Calculated properties

- bismuth oxyselenide in I4/mmm, tetragonal: HISS+SOC computed widest gap near the Fermi level 1.207 eV, computed gap between filled and empty levels 1.207 eV
- Ga₃In₅P₈ in R3m, rhombohedral, aluminum-on-gallium substitution (site 1 of 3), 16.7% Al: HSE06 computed widest gap near the Fermi level 1.444 eV, computed gap between filled and empty levels 1.444 eV